{"formula": "Tl2SnF2Cl4", "sg": "C2/m", "case": "+2% biaxial strain in the (001) plane, other dimensions held", "xc": "vdW-DF-cx", "calculated electronic band gap [eV]": 3.0}
{"formula": "RuIn3", "sg": "P42/mnm", "case": "-0.75% biaxial strain in the (110) plane", "xc": "HSE06 hybrid DFT", "calculated minimum direct band gap [eV]": 1.077, "total energy per atom referenced to zero strain [meV atom⁻¹]": 1.850, "mean in-plane normal stress in the tension-positive convention [GPa]": -1.417}